Computed values

r2SCAN predicts that NiAl₂O₄ [I4₁/amd] has a DOS within ~0.4 eV of EF of 0.433 states/eV per atom, a spin polarization P close to the Fermi level of -100 % and a maximum site-projected spin moment of 1.644 μB.